Simulation summary

| Formula | Space group | Functional | ΔE_f [eV/atom] |
|---|---|---|---|
| Li2SiWO6 | R3 | r2SCAN | -2.5 |
| BiNi2SbAs2 | P21 | r2SCAN | -0.1 |
| Pd2PtAl5 | I4/mmm | PBEsol | -0.7 |
| Ti2WAl3 | Cmmm | r2SCAN | -0.3 |